DFT results

ordered In0.75Al0.25As (#215), aluminum-site sodium, alloy with ordered site occupancies, growth conditions best suited to forming the defect, μ_Na − μ_Na(elemental) = -0.9 eV, μ_Al − μ_Al(elemental) = -1.09 eV by r2SCAN+rVV10 with HSE06 band edges (remark: not checked against measurements) => formation energy with Fermi level at valence band top (charge 0) 2.53 eV, formation energy with Fermi level at valence band top (charge -2) 3.24 eV
alpha-Ga2O3 (R-3c), interstitial P, in the growth that favours it most, with chemical potentials relative to the elements of -0.71 eV for P by r2SCAN with HSE06 band edges (remark: a lower state may be missing; an unsure finite-size correction; not checked against measurements) => formation energy with Fermi level at valence band top (charge +5) -9.79 eV, formation energy with Fermi level at valence band top (charge +4) -7.43 eV, formation energy with Fermi level at valence band top (charge +3) -5.41 eV, formation energy with Fermi level in mid gap 1.55 eV
A-type lanthanum(III) oxide, oxygen-site selenium, 1a Wyckoff site, 6 La + 6 O neighbours at a mean 2.94 Å, growth conditions most favourable to the defect, Δμ_Se = -0.25 eV, Δμ_O = -1.69 eV by r2SCAN with HSE06 band edges (remark: not converged with the cell's size; not checked against measurements) => formation energy with Fermi level at valence band top (charge -1) 6.65 eV
magnesium monoxide, oxygen-site carbon, chemical potentials referenced to the elemental phases by HSE06 hybrid DFT (remark: an unsure finite-size correction; not checked against measurements) => formation energy with Fermi level at valence band top (charge +6) 1.90 eV
rutile titanium(IV) oxide (#136), oxygen-site sulfur, dopant-favourable growth limit, (Δμ_S, Δμ_O) = (-0.67, -3.42) eV with respect to the elements by r2SCAN with HSE06 band edges (remark: an unsure finite-size correction; not checked against measurements) => formation energy with Fermi level at valence band top (charge +6) -11.13 eV
Ge4Se3S (P-1), interstitial Cu, an ordered alloy, in the growth that favours it most, with chemical potentials relative to the elements of -0.37 eV for Cu by r2SCAN+rVV10 with HSE06 band edges (remark: a lower state may be missing; the defect may not keep this charge in a larger cell; not checked against measurements) => formation energy with Fermi level at valence band top (charge +3) 1.43 eV, formation energy with Fermi level at valence band top (charge +2) 1.14 eV
3C-SiC (F-43m), Cd on C's site, with the pure elements as reservoirs by HSE06 hybrid DFT (remark: not checked against measurements) => formation energy with Fermi level at valence band top (charge +4) 5.04 eV, formation energy with Fermi level at valence band top (charge +3) 5.64 eV, formation energy with Fermi level at valence band top (charge 0) 10.09 eV
zinc monoselenide, copper interstitial, under the most favourable growth conditions for the dopant, Δμ_Cu = 0 eV relative to the elemental phase by r2SCAN with HSE06 band edges + a hydrogenic model with r2SCAN's band mass (remark: a lower state may be missing; not checked against measurements) => formation energy with Fermi level at valence band top (charge 0) 2.52 eV
wurtzite CdS (P63mc), interstitial Al, in the growth that favours it most, with chemical potentials relative to the elements of -0.9 eV for Al by r2SCAN+rVV10 with HSE06 band edges + a hydrogenic model with r2SCAN's band mass (remark: a lower state may be missing; not checked against measurements) => formation energy with Fermi level at valence band top (charge 0) 2.97 eV
carbon (#227), indium substitutional, dopant-favourable growth limit, (Δμ_In, Δμ_C) = (0, 0.12) eV with respect to the elements by r2SCAN with HSE06 band edges (remark: not converged with the cell's size; the defect may not keep this charge in a larger cell; an unsure finite-size correction; not checked against measurements) => formation energy with Fermi level at valence band top (charge +3) 15.14 eV
zinc-blende boron monophosphide, boron-site carbon, dopant-favourable growth limit, (Δμ_C, Δμ_B) = (0, -0.96) eV with respect to the elements by r2SCAN with HSE06 band edges (remark: not checked against measurements) => formation energy with Fermi level at valence band top (charge +1) 0.32 eV, formation energy with Fermi level at valence band top (charge 0) 2.21 eV, formation energy with Fermi level in mid gap 1.30 eV
2H-molybdenum(IV) selenide, sodium interstitial, under the most favourable growth conditions for the dopant, Δμ_Na = -1.39 eV relative to the elemental phase by r2SCAN+rVV10 with HSE06 band edges (remark: a lower state may be missing; not checked against measurements) => formation energy with Fermi level at valence band top (charge +1) 0.40 eV, formation energy with Fermi level in mid gap 1.10 eV
alpha-germanium(II) telluride, germanium-site yttrium, dopant-favourable growth limit, (Δμ_Y, Δμ_Ge) = (-4.11, 0) eV with respect to the elements by r2SCAN+rVV10 with HSE06 band edges (remark: not checked against measurements) => formation energy with Fermi level at valence band top (charge +1) 0.72 eV, formation energy with Fermi level in mid gap 1.08 eV
IGZO (#160), indium-site titanium, dopant-favourable growth limit, (Δμ_Ti, Δμ_In) = (-3.92, -0.02) eV with respect to the elements by r2SCAN with HSE06 band edges (remark: not checked against measurements) => formation energy with Fermi level at valence band top (charge +1) -2.22 eV, formation energy with Fermi level in mid gap -0.71 eV
zircon-type hafnium(IV) silicate, silicon-site lanthanum, dopant-favourable growth limit, (Δμ_La, Δμ_Si) = (-8.22, -7.1) eV with respect to the elements by r2SCAN with HSE06 band edges + a polaron self-interaction correction (remark: not converged with the cell's size; not checked against measurements) => formation energy with Fermi level at valence band top (charge 0) 6.72 eV
sinoite (disilicon dinitride oxide), nitrogen-site arsenic, dopant-favourable growth limit, (Δμ_As, Δμ_N) = (-0.09, -2.18) eV with respect to the elements by r2SCAN with HSE06 band edges (remark: not converged with the cell's size; the defect may not keep this charge in a larger cell; an unsure finite-size correction; not checked against measurements) => formation energy with Fermi level at valence band top (charge +4) 2.36 eV, formation energy with Fermi level at valence band top (charge +3) 1.85 eV
elemental silicon, magnesium interstitial, under the most favourable growth conditions for the dopant, Δμ_Mg = -0.31 eV relative to the elemental phase by r2SCAN with HSE06 band edges (remark: a lower state may be missing; not checked against measurements) => formation energy with Fermi level at valence band top (charge +2) 1.06 eV, formation energy with Fermi level in mid gap 2.20 eV
ferroelectric lithium metaniobate (#161), niobium-site indium, chemical potentials referenced to the elemental phases by HSE06 hybrid DFT (remark: a hybrid suits this metal reservoir poorly; not checked against measurements) => formation energy with Fermi level at valence band top (charge -2) 11.42 eV
2H-tungsten(IV) sulfide (#194), tungsten-site silver, dopant-favourable growth limit, (Δμ_Ag, Δμ_W) = (-0.12, -2.59) eV with respect to the elements by r2SCAN+rVV10 with HSE06 band edges (remark: not checked against measurements) => formation energy with Fermi level at valence band top (charge +1) 4.06 eV, formation energy with Fermi level at valence band top (charge 0) 4.20 eV, formation energy with Fermi level at valence band top (charge -1) 4.75 eV, formation energy with Fermi level in mid gap 3.96 eV
tetragonal lead titanium oxide (#99), lead-site molybdenum, dopant-favourable growth limit, (Δμ_Mo, Δμ_Pb) = (-1.07, 0) eV with respect to the elements by r2SCAN with HSE06 band edges (remark: not checked against measurements) => formation energy with Fermi level at valence band top (charge +4) -3.77 eV, formation energy with Fermi level at valence band top (charge +3) -2.80 eV, formation energy with Fermi level at valence band top (charge +2) -1.43 eV, formation energy with Fermi level in mid gap 1.63 eV
tungstic oxide (#14), tantalum interstitial, under the most favourable growth conditions for the dopant, Δμ_Ta = -5.09 eV relative to the elemental phase by r2SCAN with HSE06 band edges (remark: a lower state may be missing; an unsure finite-size correction; not checked against measurements) => formation energy with Fermi level at valence band top (charge +5) -11.96 eV, formation energy with Fermi level in mid gap -4.20 eV
ordered Sc0.125Al0.875N (#8), arsenic interstitial, chemically ordered alloy, growth conditions giving the lowest formation energy, Δμ(As) = 0 eV with respect to elemental As by r2SCAN with HSE06 band edges (remark: a lower state may be missing; not converged with the cell's size; not checked against measurements) => formation energy with Fermi level at valence band top (charge -2) 16.16 eV
Al7BN8 (#8), aluminum-site silicon, ordered alloy, 4b site with 4 N nearest neighbors at an average distance of 1.88 Å, under the growth conditions most favorable for the defect, Δμ_Si = 0 eV and Δμ_Al = -1.02 eV relative to the elemental phases by r2SCAN with HSE06 band edges (remark: a lower state may be missing; the host itself is unstable; the chemical potentials are unsure; not checked against measurements) => formation energy with Fermi level at valence band top (charge +1) -3.51 eV, formation energy with Fermi level in mid gap -0.97 eV
α-trisilicon tetranitride, silicon-site bismuth, Wyckoff position 6c, coordinated by 4 N at an average distance of 1.74 Å, most favourable growth conditions, Δμ_Bi = 0 eV and Δμ_Si = -1.6 eV relative to the elemental phases by r2SCAN with HSE06 band edges (remark: an unsure finite-size correction; not converged with the cell's size; not checked against measurements) => formation energy with Fermi level at valence band top (charge -5) 31.82 eV